Computed values

BEEF-vdW on rev-vdW-DF2 geometries predicts that an ordered monolayer of the thiol C11H24S (R-SH → RS* + ½ H2, R = undecyl) on pristine Cu(100) (remark: not checked against measurements; without the metal adatoms that real thiolates bind; a small difference, which magnifies errors) has a reaction energy ΔEr per molecule inserted into the monolayer (from 3.94 to 4.51 molecules/nm², negative if downhill) of -2.0 eV and a reaction energy ΔEr per molecule inserted into the monolayer (from 4.51 to 5.26 molecules/nm², negative if downhill) of -1.7 eV.
rev-vdW-DF2 predicts that an ordered monolayer of the amine C10H6F17N (R-NH2 → RNH2*, R = 1H,1H,2H,2H-perfluorodecyl) on pristine W(110) (remark: not checked against measurements; a small difference, which magnifies errors) has a reaction energy ΔEr per molecule inserted into the monolayer (from 2.36 to 2.83 molecules/nm², negative if downhill) of -2.3 eV and a reaction energy ΔEr per molecule inserted into the monolayer (from 2.83 to 3.54 molecules/nm², negative if downhill) of -1.4 eV.